At the ωB97M-V/SMD//B3LYP-D4 level, the intermediate in the aqueous oxidation of the Ge-Si bond of GeH2(OH)-SiH3 (a cluster model of SiGe) by peracetic acid with HF (3 further explicit waters, etchant at 1 mol/L, its parts already together, multistep oxidation; at this point: with the bond whole) shows a Wiberg index of the scissile Ge–Si bond to the leaving group of 0.88, an intrinsic atomic orbital (IAO) charge on the Ge center of 0.53 e and an IAO atomic charge on the departing Si atom of 0.62 e.